{"compound": "Ba2Pt6SnSb", "space_group": "C2/m, No. 12", "method": "r²SCAN", "density of states at the Fermi energy including spin-orbit interaction [per eV per atom]": 0.43}
{"compound": "KLiTcBr6", "space_group": "P-31c", "method": "r2SCAN+rVV10", "K 3p orbital occupancy per atom": 6.0, "centroid of the occupied K 3p PDOS (E_VBM = 0) [eV]": -12.10, "Tc 4d orbital occupancy per atom": 5.3, "centroid of the occupied Tc 4d PDOS (E_VBM = 0) [eV]": -2.63, "Br 4p orbital occupancy per atom": 5.4, "centroid of the occupied Br 4p PDOS (E_VBM = 0) [eV]": -1.60}
{"compound": "Y6Pd2Ga", "space_group": "Immm, No. 71", "method": "r²SCAN", "lightness (L*)": 78, "CIELAB a*": -2, "b*": 3, "metric chroma C*ab": 4}
{"compound": "SrPtRuO6", "space_group": "P312", "method": "r²SCAN", "logarithmic volume derivative of the magnetic moment": 0.14, "B [GPa]": 90.2}
{"compound": "C12H8Cl2CoN4", "space_group": "Fdd2, No. 43", "method": "r2SCAN+rVV10", "Co 3d orbital occupancy per atom": 7.3, "centroid of the occupied Co 3d PDOS (E_VBM = 0) [eV]": -1.98, "C 2p orbital occupancy per atom": 2.5, "centroid of the occupied C 2p PDOS (E_VBM = 0) [eV]": -5.73, "N 2p orbital occupancy per atom": 3.4, "centroid of the occupied N 2p PDOS (E_VBM = 0) [eV]": -4.43}
{"compound": "RhAg2Zn5", "space_group": "I4/mmm, No. 139", "method": "r²SCAN", "mean atomic volume [Å³/atom]": 14.5}
{"compound": "WO3", "space_group": "Pm, No. 6", "method": "r²SCAN", "electron DOS effective mass [m0]": 8.2, "CB effective density of states at 300 K [cm⁻³]": 5.9e+20, "CB1–CB2 separation [eV]": 0.07, "hole effective mass [m0]": 5.0, "m*_DOS,h [m0]": 8.6, "Nv at 300 K [cm⁻³]": 6.3e+20}
{"compound": "Ni14CuAl", "space_group": "Amm2, No. 38", "method": "r²SCAN", "local magnetic moment on Al [μ_B]": -0.03}